Computed values

1. Al at the Σ7(321)[-111] symmetric tilt GB in fcc Ir, occupying Ir lattice sites, 3.62 solutes per nm²: DFT-r2SCAN (remark: the solute changed the boundary's structure) minimum Al–Ir separation 2.46 Å, Bader charge of the Al solute 2.23 e, expansion normal to the boundary relative to the clean boundary 0.00 Å